First-principles data

[r²SCAN] low-density amorphous InGaZnO4 (5.53 g/cm³), In atom (with a share of the trapped electrons; neighbours O at 2.06, 2.13, 2.29 and 2.40 Å; nearest metal In at 2.76 Å; 2.03 Å from the defect) at an O vacancy (charge 0; the missing O was bonded to 4 In; nearest metals In at 2.0 Å, In at 2.1 Å, In at 2.5 Å, In at 2.5 Å and Ga at 3.5 Å) (remark: such values missed their lab check, which had only other elements; a learned potential made the glass; the sign means little, as η is near 1): ¹¹⁵In quadrupolar coupling constant C_Q = 265 MHz, electric field gradient asymmetry parameter = 0.98